{"compound": "Li2 Si3 Zn1", "space_group": "P3m1", "method": "MACE-MPA-0 (machine-learned potential)", "remark": "without LO-TO splitting", "top zone-centre optical mode [1/cm]": 328}
{"compound": "Al4 Co1 Rh2 Ru1", "space_group": "P4mm", "method": "PET-OMat-S (machine-learned potential)", "remark": "without LO-TO splitting", "top zone-centre optical mode [1/cm]": 391}